First-principles data

We ran rev-vdW-DF2//r2SCAN+rVV10 on H2 adsorbed on amorphous Ta2O5 with 4.7 OH per nm², carrying the product of Mo(CO)6 → Mo(CO)5* + CO (1.27 nm² cell) (remark: not checked against measurements; one patch of a glass that a learned potential made; the slab has a lower form) and found that its molecular adsorption energy (negative if bound) is -0.10 eV.
When Zr on Pb's site in tetragonal PbTiO3 (P4mm) is calculated with r2SCAN with HSE06 band edges (remark: a further charge may be stable), the highest stable defect charge state is 2 e and the q$_{min}$ (lowest stable charge state) is 0.00 e.
We ran transition-state theory on ωB97M-V//r2SCAN+rVV10 on the reaction Ru(C6H6)(chd) → Ru(C6H6)* + chd (with further changes of bonds; Ru(C6H6)(chd) = (benzene)(1,3-cyclohexadiene)ruthenium) on amorphous SiO$_{2}$ with 4.1 OH per 100 Å² of surface (10 Pa gas pressure, 1.45 nm² cell) (remark: r2SCAN+rVV10 missed its lab check on sticking probabilities; a lower path may exist; an upper limit; one patch of a glass that a learned potential made; other bonds change too; the adsorbed product is no minimum; the products lie above the transition state; the slab has a lower form) and found that its log10(r$_{net}$ / s⁻¹) per site at 150 °C, competing reactions neglected is -9.2, its log10(r$_{net}$ / s⁻¹) per site at 250 °C, competing reactions neglected is -7.7, its log10(r$_{net}$ / s⁻¹) per site at 350 °C, competing reactions neglected is -6.6 and its log10(r$_{net}$ / s⁻¹) per site at 450 °C, competing reactions neglected is -5.9.
We ran LAK on r2SCAN geometries on an O atom (bonded to 1 Ga and 2 Zn at 1.80 to 1.93 Å) (the 2nd highest in coupling of 3 such) in amorphous Ga-Zn oxide (Ga:Zn = 2:1) (defect-free, quenched sample 2) (remark: such values missed their lab check; a learned potential made the glass) and found that its ¹⁷O QCC (C_Q) is 5.21 MHz.
When the reaction cyclo[C(CH(CH3)2)CHCH2C(CH3)CHCH]* → cymene* + H* on Ru(10-15) (cymene: p-cymene) is calculated with rev-vdW-DF2, the d$_{TS}$(C-H), breaking bond is 1.26 Å, the magnitude of the TS imaginary frequency with the slab atoms held fixed is 132 cm-1, the net adsorbate charge at the transition state from Bader analysis is -0.22 e and the ZPE correction to E$_{a}$,fwd is -0.10 eV.
When the breaking of the Si-O bond in a cluster model of SiO$_{2}$, SiF$_{3}$-OSi(OH)$_{3}$, by H$_{3}$PO$_{4}$ with H$_{3}$O⁺ participation in the aqueous phase (extra explicit H2O: 3, etchant: 1 mol/L, preassociated, mechanism: associative) is calculated with PBE0-D3(BJ)/SMD//B3LYP-D4 (remark: this method missed its lab check; in ωB97M-V/SMD it lies below a neighboring minimum, so is no barrier from that side), the free energy of TS1 (Si–O formation with H transfer) relative to the isolated reactants at 25 °C is 21.6 kJ/mol and the G(TS2) − ΣG(isolated reactants) for the Si–O bond-forming step at 25 °C is 39.3 kJ/mol.
When a pseudomorphic Ag film on Zn(0001) is calculated with r2SCAN+rVV10 (remark: this method missed its lab check on wetting), the ΔE$_{f}$ (ML 1) per atom vs. unstrained bulk metal, negative for wetting is 0.49 eV, the per-atom energy of added monolayer 2 with the unstrained bulk metal as zero is 0.40 eV, the per-atom energy of added monolayer 3 with the unstrained bulk metal as zero is 0.34 eV, the difference in surface energy between the 1 ML-covered and clean substrate, film atoms referenced to the bulk metal is 1.35 J/m², the −E$_{ads}$ per atom for the first monolayer, relative to free atoms (positive = bound) is 2.68 eV and the burial energy per atom of the first monolayer, below the substrate's top layer is -0.12 eV.
We ran PBE0-D3(BJ) on the gas-phase reaction Zn(NEt2)2 → ZnH(NEt2) + EtN=CHMe (remark: not checked against measurements) and found that its one-step enthalpy of the transition state relative to the reactants at 298 K is 175.0 kJ/mol and its entropy of activation at 298 K and 1 bar (one step) is 1 J/(mol K).
We ran LAK ΔSCF on r2SCAN geometries on amorphous In-Zn oxide (In:Zn = 1:3) (defect-free, quenched sample 1) (remark: such values missed their lab check; a learned potential made the glass) and found that its change in the average core-level separation E$_{b}$(O 1s) − E$_{b}$(In 3d) compared with the In$_{2}$O$_{3}$ crystal is -0.04 eV and its change in the average core-level separation E$_{b}$(O 1s) − E$_{b}$(Zn 2p) compared with the ZnO crystal is -0.60 eV.
When octafluorocyclobutane adsorbed on hydroxylated monoclinic ZrO2(-111), with 4.5 bridging OH per nm² (not dissociated, surface concentration 0.75E14 cm-2) is calculated with r2SCAN+rVV10, the min. d(F–Zr), adsorbate F to surface Zr is 2.64 Å and the largest change in C–F bond distance upon adsorption is 0.021 Å.
When initially clean Ir(111) after adsorption of 3.9 N atoms per nm² (0.76 nm² surface cell) is calculated with r2SCAN+rVV10 (remark: from a provisional projection), the mean N-Ir ICOHP (added N bonded to 3 Ir, in an hcp hollow) is -5.09 eV and the mean N-Ir bond order ICOBI (added N bonded to 3 Ir, in an hcp hollow) is 0.72.
When a freestanding 0.84-nm-thick (001)-oriented thin film of nickel silicide (NiSi) (Pnma) (12 atomic layers, Si termination top and bottom, bulk-truncated d$_{12}$(Si–Ni) = 0.59 Å, ordered N adatoms (5.9 nm⁻²) on the top face only) is calculated with PBEsol on rescaled r2SCAN geometries (remark: this method missed its lab check on elements' work functions), the average work function of the top and bottom surfaces is 4.72 eV.
When the Σ11 (113)[1-10] symmetric tilt grain boundary in CsCl-type IrAl is calculated with DFT (r2SCAN) (remark: not checked against measurements), the grain boundary energy is 1.444 J/m² and the excess volume per unit area is 0.50 Å.
We ran ωB97X-D3(BJ) on gaseous SiH2Me2 (name: dimethylsilane) and found that its zero-point energy correction is 2.469 eV.
We ran DFT (r2SCAN) on an In atom (bonded to 5 O; 3.13 Å from the defect) at interstitial H (charge -1; as H on metal; nearest metals In at 1.7 Å, Ga at 2.4 Å, In at 2.6 Å, In at 3.1 Å and In at 3.2 Å) in non-crystalline InGaZnO$_{4}$ (remark: such values missed their lab check, which had only other elements; a learned potential made the glass; usually not the lowest form at this charge) and found that its quadrupole coupling constant C_Q of ¹¹⁵In is -167 MHz and its electric-field-gradient (EFG) asymmetry η is 0.42.
We ran DFT (r2SCAN) on a Zn atom (neighbours O at 1.97, 2.01, 2.01 and 2.05 Å; H at 1.76 Å; nearest metal Zn at 2.97 Å; 1.76 Å from the defect) at interstitial H (charge 0; as H on metal; nearest metals Zn at 1.8 Å, Zn at 2.4 Å, Zn at 2.4 Å, Zn at 2.7 Å and Zn at 3.1 Å) in amorphous phase of In-Ga-Zn-O with 1:1:2 cation stoichiometry (remark: a learned potential made the glass; this form is never the stable one in HSE06) and found that its integrated s spin density within the atom's PAW sphere is -0.013 electrons, its α minus β p-electron population in the atom's PAW sphere is 0.000 electrons and its d spin density integrated over the atom's PAW sphere is 0.075 electrons.